Computed values

At the HSE06 level, ZnLi2Br3Cl (space group Cm) (remark: doubtful: it includes the strain energy of another functional's geometry) shows an alloy formation enthalpy from the P-42m parent compounds Li2ZnBr4 and Li2ZnCl4 of 1.513 meV/atom.